DFT results

Within optB88-vdW//rev-vdW-DF2, SiHI2 adsorbed on Ni-terminated δ-Ni2Si(100) (axes b < a < c) precovered with 2.9 CH2CHCH2 per nm² (1.05 nm² cell) (remark: the same calculation in rev-vdW-DF2 missed its lab check on clean surfaces; the layer rearranges into a higher form than its reference, and a lower one may exist; an adsorbed state may be short-lived) is found to have a ΔE_ads relative to the clean surface (positive = weaker adsorption) of 1.00 eV. CH2CH2OH adsorbed on Ru(0001) precovered with 2,3-dimethylbutadiene at 1.3 molecules per nm² (1.59 nm² cell, dmbd: 2,3-dimethylbutadiene) was studied in optB88-vdW//rev-vdW-DF2 (remark: the same calculation in rev-vdW-DF2 missed its lab check on clean surfaces; the clean surface's cell may differ in width), where its ΔE_ads relative to the clean surface (positive = weaker adsorption) equals 0.13 eV. MoO2(acac)2 adsorbed on Mo(321) precovered with 5.4 CH3 per nm² (1.67 nm² cell, acac: acetylacetonate) was studied in r2SCAN+rVV10//rev-vdW-DF2 (remark: the same calculation in rev-vdW-DF2 missed its lab check on clean surfaces; the layer rearranges into a higher form than its reference, and a lower one may exist; an adsorbed state may be short-lived; the search may have missed a lower arrangement of the layer; it binds differently on the clean surface), where its ΔE_ads relative to the clean surface (positive = weaker adsorption) equals 2.52 eV. Rh(acac)(cod) adsorbed on Rh(211) precovered with 4.5 Si per nm² (1.78 nm² cell, acac: acetylacetonate, cod: 1,5-cyclooctadiene) was studied in optB88-vdW//rev-vdW-DF2 (remark: the same calculation in rev-vdW-DF2 missed its lab check on clean surfaces; the clean surface was searched harder than the layer; it binds differently on the clean surface), where its ΔE_ads relative to the clean surface (positive = weaker adsorption) equals 0.26 eV.